We ran r2SCAN on yttrium scandium boride (YSc₃B₈) [P6/mmm, No. 191] (spin-orbit: if heavy) and found that its r2SCAN square-wire resistivity ρ (w = 8 nm, T = 300 K, any SOC correction included) is 21.6 micro-ohm cm.
When Ba₂C₁₂HF [P6̄m2, No. 187] is calculated with r2SCAN, the r2SCAN square-wire resistivity ρ (w = 8 nm, T = 300 K, any SOC correction included) is 13.8 micro-ohm cm, the Drude relaxation time at 300 K (r2SCAN, with any spin-orbit correction) is 24.9 fs, the Ziman resistivity ρe-ph at T = 77 K (r²SCAN plus SOC correction, if any) is 1.42 micro-ohm cm, the ħω_p (r2SCAN, incl. any SOC correction) is 4.45 eV, the temperature coefficient of the phonon-limited resistivity at 300 K (r2SCAN, with any spin-orbit correction) is 0.569 % per K and the ratio of the largest to the smallest principal resistivity is 155.37.
When ScMgNiGa₂Al₁₀ [P4mm, No. 99] (spin-orbit: if heavy) is calculated with r2SCAN, the r2SCAN square-wire resistivity ρ (w = 8 nm, T = 300 K, any SOC correction included) is 17.0 micro-ohm cm.
When TiSiAs [P4/nmm, No. 129] (spin-orbit: if heavy) is calculated with r2SCAN, the r2SCAN square-wire resistivity ρ (w = 8 nm, T = 300 K, any SOC correction included) is 31.9 micro-ohm cm.
When LiRh2Ga3 [P-3m1] (spin-orbit: if heavy) is calculated with r2SCAN, the r2SCAN square-wire resistivity ρ (w = 8 nm, T = 300 K, any SOC correction included) is 26.7 micro-ohm cm.
When C15 MgZn₂ [Fd3̄m, No. 227] (spin-orbit: if heavy) is calculated with r2SCAN, the r2SCAN square-wire resistivity ρ (w = 8 nm, T = 300 K, any SOC correction included) is 27.3 micro-ohm cm.
When Ti₉Ge₅Si₂ [I4̄2m, No. 121] (spin-orbit: if heavy) is calculated with r2SCAN, the r2SCAN square-wire resistivity ρ (w = 8 nm, T = 300 K, any SOC correction included) is 40.8 micro-ohm cm.
When Zr₄CN₃ [Pm3̄m, No. 221] (spin-orbit: if heavy) is calculated with r2SCAN, the r2SCAN square-wire resistivity ρ (w = 8 nm, T = 300 K, any SOC correction included) is 24.3 micro-ohm cm.
When CaCu₂Ga intermetallic [P6₃/mmc, No. 194] (spin-orbit: if heavy) is calculated with r2SCAN, the r2SCAN square-wire resistivity ρ (w = 8 nm, T = 300 K, any SOC correction included) is 12.5 micro-ohm cm.
When Y3C2 [R-3m] (spin-orbit: if heavy) is calculated with r2SCAN, the r2SCAN square-wire resistivity ρ (w = 8 nm, T = 300 K, any SOC correction included) is 44.7 micro-ohm cm.
We ran r2SCAN on molybdenum carbide (MoC) [I4₁md, No. 109] (spin-orbit: if heavy) and found that its r2SCAN square-wire resistivity ρ (w = 8 nm, T = 300 K, any SOC correction included) is 44.4 micro-ohm cm.
We ran r2SCAN on Na3MgP [P4/nmm] (spin-orbit: if heavy) and found that its r2SCAN square-wire resistivity ρ (w = 8 nm, T = 300 K, any SOC correction included) is 29.7 micro-ohm cm.